DFT results

compound	system	theory	remark	result
reaction Ru(dmpd)2* + O* → Ru(CH3C(CH2)CC(CH2)CH3)(dmpd)* + OH* on Ru(10-11)	dmpd: 2,4-dimethylpentadienyl	harmonic transition-state theory on optB88-vdW//rev-vdW-DF2	the same calculation in rev-vdW-DF2 missed its lab check on barriers; close to its periodic image, so may depend on the cell's size	log10 of the backward rate constant in s⁻¹ (300 °C, per site at unit coverages) -18.5
the reaction CH3OH* → CH3O* + H* on Mo(110) precovered with 2.3 (EtCp) per nm²	1.75 nm² cell	harmonic transition-state theory on RPBE//rev-vdW-DF2	-	log10 of the backward rate constant in s⁻¹ (300 °C, per site at unit coverages) 1.4; log10 of the reaction probability per collision from the gas (300 °C, if the layer doesn't block it) -10.6
the reaction Rh(CH2CHCHCH2)(Cp)* + O* → Rh(Cp)* + CH2CHCH(CH2)O* on Rh(100)	-	harmonic transition-state theory on rev-vdW-DF2	this method missed its lab check on barriers; the saddle is only one stage's, and another may be higher; a lower path, on which other bonds change too, may exist; DFT didn't follow the whole path	log10 of the backward rate constant in s⁻¹ (300 °C, per site at unit coverages) -6.3
reaction Al(CH3)3* → Al(CH3)2* + CH3* on Al-terminated RuAl(100) precovered with 1.9 tmm per nm²	1.07 nm² cell, tmm: trimethylenemethane	harmonic transition-state theory on r2SCAN+rVV10//rev-vdW-DF2	the same calculation in rev-vdW-DF2 missed its lab check on clean surfaces' barriers	log10 of the backward rate constant in s⁻¹ (300 °C, per site at unit coverages) 5.6
surface reaction SiH2Cl2* → SiH2Cl* + Cl* on NiSi (111), Ni/Si-terminated, carrying 1.9 EtCp per nm² beforehand	1.54 nm² cell	harmonic transition-state theory on rev-vdW-DF2	this method missed its lab check on clean surfaces' barriers; only an estimate, as no saddle converged	log10 of the backward rate constant in s⁻¹ (300 °C, per site at unit coverages) -0.3
cyclo[CH2CH2CH2CH2CH2]* → cyclo[CH2CH2CH2CH2CH]* + H* on Ir(100)	-	harmonic transition-state theory on RPBE//rev-vdW-DF2	-	log10 of the backward rate constant in s⁻¹ (300 °C, per site at unit coverages) 7.3; log10 of the reaction probability per collision from the gas (300 °C) -9.8